DFT results

MgCdO2 in R-3m by AFQMC on cohesion (with the RPA's size correction) => cohesive energy by AFQMC 4.13 eV per atom, share of the cohesive energy that comes from correlation 40.2 %
Ba₂BeN₂ in I4/mmm by AFQMC on cohesion (with the RPA's size correction) => cohesive energy by AFQMC 4.223 eV per atom, share of the cohesive energy that comes from correlation 46 %
Ca3CdO4 in Cmmm by AFQMC on cohesion (with the RPA's size correction) => cohesive energy by AFQMC 4.948 eV per atom, share of the cohesive energy that comes from correlation 36 %
ZnBe₃O₄ in I4̄2m by AFQMC on cohesion (with the RPA's size correction) => cohesive energy by AFQMC 5.496 eV per atom, share of the cohesive energy that comes from correlation 27 %
Rb₂Mg₂S₃ in C2/m by AFQMC on cohesion (with the RPA's size correction) => cohesive energy by AFQMC 3.54 eV per atom, share of the cohesive energy that comes from correlation 31 %
BaZnF₄ in Cmc2₁ by AFQMC on cohesion (with the RPA's size correction) => cohesive energy by AFQMC 4.511 eV per atom, share of the cohesive energy that comes from correlation 26 %
Li₂PbGeS₄ in I4̄2m by AFQMC on cohesion (with the RPA's size correction) => cohesive energy by AFQMC 3.808 eV per atom, share of the cohesive energy that comes from correlation 41 %
KCaBO₃ in C2/c by AFQMC on cohesion (with the RPA's size correction) => cohesive energy by AFQMC 5.62 eV per atom, share of the cohesive energy that comes from correlation 29 %
MgAl2GeN4 in Pmn21 by AFQMC on cohesion (with the RPA's size correction) => cohesive energy by AFQMC 5.21 eV per atom, share of the cohesive energy that comes from correlation 39 %
SrCd₂Cl₆ in P3̄1m by AFQMC on cohesion (with the RPA's size correction) => cohesive energy by AFQMC 3.20 eV per atom, share of the cohesive energy that comes from correlation 26.1 %
scheelite-type SrMoO₄ by AFQMC on cohesion (with the RPA's size correction) => cohesive energy by AFQMC 5.87 eV per atom, share of the cohesive energy that comes from correlation 48.9 %
MgBe₂N₂ in P3̄m1 by AFQMC on cohesion (with the RPA's size correction) => cohesive energy by AFQMC 4.89 eV per atom, share of the cohesive energy that comes from correlation 33 %
Cs₂TeS₄ in C2/m by AFQMC on cohesion (with the RPA's size correction) => cohesive energy by AFQMC 3.029 eV per atom, share of the cohesive energy that comes from correlation 55 %
CaMg2P2 in P-3m1 by AFQMC on cohesion (with the RPA's size correction) => cohesive energy by AFQMC 3.518 eV per atom, share of the cohesive energy that comes from correlation 37 %
Ca2(O2)F2 in C2/m by AFQMC on cohesion (with the RPA's size correction) => cohesive energy by AFQMC 4.99 eV per atom, share of the cohesive energy that comes from correlation 32 %
SrMg3GeN4 in Cm by AFQMC on cohesion (with the RPA's size correction) => cohesive energy by AFQMC 4.15 eV per atom, share of the cohesive energy that comes from correlation 46.4 %
Cs₂LiSb in Cmcm by AFQMC on cohesion (with the RPA's size correction) => cohesive energy by AFQMC 2.07 eV per atom, share of the cohesive energy that comes from correlation 52 %
RbGeH in P2₁/m by AFQMC on cohesion (with the RPA's size correction) => cohesive energy by AFQMC 2.571 eV per atom, share of the cohesive energy that comes from correlation 41 %
Tl₂Sr(CO₃)₂ in R3̄m by AFQMC on cohesion (with the RPA's size correction) => cohesive energy by AFQMC 5.19 eV per atom, share of the cohesive energy that comes from correlation 38 %
BaMg₂Sb₂ in P3̄m1 by AFQMC on cohesion (with the RPA's size correction) => cohesive energy by AFQMC 3.108 eV per atom, share of the cohesive energy that comes from correlation 43 %
Ba2Sr(PO4)2 in R-3m by AFQMC on cohesion (with the RPA's size correction) => cohesive energy by AFQMC 5.82 eV per atom, share of the cohesive energy that comes from correlation 34 %
zinc-blende InAs in F-43m by AFQMC on cohesion (with the RPA's size correction) => cohesive energy by AFQMC 3.11 eV per atom, share of the cohesive energy that comes from correlation 50.5 %; vs experiment: cohesive energy = 3.1 eV per atom (298 K)
BaSrO₂ in R3̄m by AFQMC on cohesion (with the RPA's size correction) => cohesive energy by AFQMC 5.124 eV per atom, share of the cohesive energy that comes from correlation 38 %
Mg₂SeS in R3̄m by AFQMC on cohesion (with the RPA's size correction) => cohesive energy by AFQMC 3.82 eV per atom, share of the cohesive energy that comes from correlation 33 %
NaBiSe₂ in R3̄m by AFQMC on cohesion (with the RPA's size correction) => cohesive energy by AFQMC 3.04 eV per atom, share of the cohesive energy that comes from correlation 57.7 %
BaMg₂O₃ in Immm by AFQMC on cohesion (with the RPA's size correction) => cohesive energy by AFQMC 5.12 eV per atom, share of the cohesive energy that comes from correlation 34 %
LiBeBO₃ in P1̄ by AFQMC on cohesion (with the RPA's size correction) => cohesive energy by AFQMC 5.982 eV per atom, share of the cohesive energy that comes from correlation 26 %
GeS₂-II by AFQMC on cohesion (with the RPA's size correction) => cohesive energy by AFQMC 3.784 eV per atom, share of the cohesive energy that comes from correlation 48 %; vs experiment: GeS2 (phase not stated): cohesive energy = 3.63 eV per atom (heats of formation)
α-Al₂O₃ in R3̄c by AFQMC on cohesion (with the RPA's size correction) => cohesive energy by AFQMC 6.47 eV per atom, share of the cohesive energy that comes from correlation 30 %; vs experiment: cohesive energy = 731 kcal/mol (corundum)
In₂AlPS₃ in Cm by AFQMC on cohesion (with the RPA's size correction) => cohesive energy by AFQMC 3.813 eV per atom, share of the cohesive energy that comes from correlation 40 %
BaCa₂P₂ in P3̄m1 by AFQMC on cohesion (with the RPA's size correction) => cohesive energy by AFQMC 3.78 eV per atom, share of the cohesive energy that comes from correlation 36.4 %
Sr₃PN in Pm3̄m by AFQMC on cohesion (with the RPA's size correction) => cohesive energy by AFQMC 3.573 eV per atom, share of the cohesive energy that comes from correlation 48 %